DFT-PBEsol gives the (110) surface plane of V-Mo compound V3Mo (Fm-3m, no. 225) (film 6.4 angstroms in thickness) an electron work function of 4.9 eV.
DFT-PBEsol predicts that an arsenic-for-selenium substitution (As_{Se}) in magnesium aluminum selenide (MgAl2Se4) (P-42m, no. 111) (1-in-16 replacement) (remark: doubtful) has a computed widest band gap in the vicinity of the Fermi level of 1.038 eV.
BLYP gives the (100) surface plane of calcium ruthenium cobalt silicide (CaRuCoSi2) (I-4m2, no. 119) (film 12.0 angstroms in thickness) a density of states N(E) averaged over approximately EF ± 0.2 eV of 0.597 states/eV per atom.
MEAM (force field) gives the Co-Cu compound Co4Cu (I4/m, no. 87) a G_VRH of 71.68 GPa, a Young's modulus (Voigt–Reuss–Hill average) of 188.3 GPa, an elastic stiffness constant C11 of 277.6 GPa, an elastic stiffness constant C12 of 137.3 GPa, an elastic stiffness constant C13 of 129.3 GPa and an elastic stiffness constant C33 of 196.3 GPa.
MACE-MPA-0 (machine-learned potential) predicts that the Ni-Al compound Ni4Al (Imma, no. 74) (remark: without LO-TO splitting) has a highest phonon wavenumber at q = 0 (without LO–TO splitting) of 332 cm-1.
DFT-PBEsol predicts that ordered CuCoCl3I0.5Br0.5 (P1, no. 1) has a VRH Poisson's ratio of 0.194, an isotropic aggregate VP of 1.989 km/s, a transverse elastic wave velocity in the polycrystal of 1.225 km/s and a Debye characteristic temperature from elastic data of 135.5 K.
HISS gives the (100) surface plane of tin telluride (Sn2Te5) (C2/m, no. 12) (film 5.8 angstroms in thickness) a VBM depth below vacuum of 5.2 eV.
DFT-PBEsol predicts that strontium lanthanum zirconium oxide (SrLa2ZrO6) (R3, no. 146) has a compression modulus of 110 GPa.
MS-B86bl predicts that the (100) surface of SrAgGe3 (I4mm) (9.1 Å film) (remark: doubtful) has a density of states N(E) averaged over approximately EF ± 0.2 eV of 0.268 states/eV per atom.
DFT-PBEsol gives an aluminum-for-magnesium substitution (Al_{Mg}) in Mg-Zr-Co compound MgZrCo4 (F-43m, no. 216) (1-in-4 replacement) a density of states N(E) averaged over approximately EF ± 0.4 eV of 1.220 states/eV per atom, a spin polarisation in the vicinity of the Fermi level of -40.00 % and a maximum site-projected spin moment of 0.870 μB.
TASK gives the (010) surface plane of titanium vanadium oxide (TiVO4) (P2_1/m, no. 11) (film 7.3 angstroms in thickness) a net magnetization of 0.2 Bohr magnetons per atom.
DFT (r2SCAN) predicts that the neutral nitrogen interstitial (N_{i}) in hafnium titanium chromium carbide (Hf4TiCrC4) (C2/m, no. 12) (supercell size: 30 atoms) has a maximum host-atom displacement of 0.118 angstrom.